Ni3Zn4 (space group P63/m) was studied in r2SCAN, where its DOS at the Fermi level equals 0.48 per eV per atom.
Y2RhSn (space group P21/m) was studied in r2SCAN, where its interband ε2 at 0.5 eV equals 48, its interband ε2 at 0.75 eV equals 45, its interband ε2 at 1 eV equals 39, its interband ε2 at 1.25 eV equals 32, its interband ε2 at 1.5 eV equals 24 and its interband ε2 at 2 eV equals 16.
Within r²SCAN+U, WInNaF6 (space group P-31c) is found to have a principal EFG component Vzz at the Na site of 0.38 ×10²¹ V/m², a quadrupole asymmetry parameter for sodium of 0.00, a size of the Na NMR quadrupolar coupling CQ of 0.943 MHz, a position of the highest-frequency peak in the sodium NQR spectrum of 0.472 MHz, a principal EFG component Vzz at the In site of -1.50 ×10²¹ V/m² and a quadrupole asymmetry parameter for indium of 0.00.
Within r2SCAN, Bi6Ti6Zr (space group P6/mmm) is found to have a Zr 4d contribution to N(EF) in states per eV per Zr atom of 0.48, a Ti 3d contribution to N(EF) in states per eV per Ti atom of 0.71, a Bi 6s contribution to N(EF) in states per eV per Bi atom of 0.017 and a Bi 6p contribution to N(EF) in states per eV per Bi atom of 0.12.
Within r²SCAN+rVV10, UHg3Ag2S6 (space group C2/m) is found to have a calculated smallest same-k valence-to-conduction gap with SOC of 0.30 eV.
Within r2SCAN, CoMoP (space group P-62m) is found to have a calculated electronic band gap of 0.00 eV.
Cr4GaAgS8 (space group F-43m) was studied in r2SCAN, where its compression modulus equals 91 GPa.
Within r2SCAN, YCo2AlC (space group Cmcm) is found to have a (ρλ)_max (worst transport axis) of 22.8 ×10⁻¹⁶ Ω m².
Within r2SCAN, TiAg8Se6 (space group Pmn21) is found to have a formation energy of -0.35 eV/atom.
Within r2SCAN, BiPd6Sb2 (space group P-62m) is found to have an average volume of palladium atoms by Bader partitioning of 17.4 Å^3, an average volume of bismuth atoms by Bader partitioning of 19.7 Å^3 and an average volume of antimony atoms by Bader partitioning of 18.4 Å^3.
Within r²SCAN shifted to the HSE06 gap, fergusonite yttrium niobate (space group C2/c) is found to have a photon energy at which the direct absorption coefficient reaches 1 μm⁻¹ of 5.39 eV, a calculated onset–gap separation (E_onset − E_gap) of 0.15 eV, a photon energy at which the direct absorption coefficient reaches 10 μm⁻¹ of 5.69 eV, an α_dir(589 nm) of 0.00 per μm and a η_max of an ideal 0.5 μm thick solar cell (direct transitions only) of 0.0 %.
Al4Ni3Mn (space group P4/mmm) was studied in r2SCAN, where its calculated electronic band gap equals 0.00 eV.
Within r2SCAN, Co4Ni3 (space group P63/m) is found to have a magnetic moment of 1.35 μB/atom.
Within r²SCAN+U, MoLi5O5 (space group C2/m) is found to have an average net Bader charge per Li atom of 0.89 e, an average net Bader charge per Mo atom of 2.65 e and an average net Bader charge per O atom of -1.42 e.
NbCu2LaBa2O8 (space group I4/mcm) was studied in r²SCAN shifted to the HSE06 gap, where its calculated onset–gap separation (E_onset − E_gap) equals 0.60 eV, its photon energy at which the direct absorption coefficient reaches 10 μm⁻¹ equals 3.38 eV, its α_dir(589 nm) equals 0.00 per μm and its η_max of an ideal 0.5 μm thick solar cell (direct transitions only) equals 2.7 %.
Within r2SCAN, Cs3NpO4(OH)2·3H2O (space group C2/c) is found to have a first-neighbor distance r(O–H) of 0.97 Å, a first-neighbor distance r(Np–O) of 1.87 Å and a first-neighbor distance r(Cs–O) of 3.06 Å.
Within r2SCAN, Sr3RaF8 (space group Pm-3m) is found to have a compression modulus of 68 GPa.
SnIr4La2Sb3 (space group P-4m2) was studied in r2SCAN, where its DOS at the Fermi level equals 0.62 per eV per atom.
Within r²SCAN+U, Ra4CaMn2MoO12 (space group R3m) is found to have an energy above the hull (EAH) of 12 meV per atom, a density of 7.43 g/cc and a heat of formation with spin-orbit effects included of -2.664 eV/atom.
Mg2HfZr4 (space group Cmmm) was studied in r2SCAN, where its DOS at the Fermi level equals 1.00 per eV per atom.
VS3 (space group P21/m) was studied in r²SCAN+rVV10, where its magnetic moment equals 0.00 μB/atom.
Within r2SCAN, ZnCuRh6 (space group C2/m) is found to have a 450 nm reflectance of 72 %, a 550 nm reflectance of 76 %, a 633 nm reflectance of 76 % and a 650 nm reflectance of 76 %.
Within r2SCAN, Sn2Au3 (space group P-3m1) is found to have a V/N of 22.4 Å^3/atom.
Within r²SCAN+rVV10, C14H10CuO4 (space group P21/c) is found to have a Cu 3d electron count per atom (filled states) of 9.2, a barycentre of the filled part of the Cu 3d band referenced to the valence band edge Ev of -2.49 eV, a H 1s electron count per atom (filled states) of 0.7, a barycentre of the filled part of the H 1s band referenced to the valence band edge Ev of -5.99 eV, a C 2p electron count per atom (filled states) of 2.7 and a barycentre of the filled part of the C 2p band referenced to the valence band edge Ev of -5.64 eV.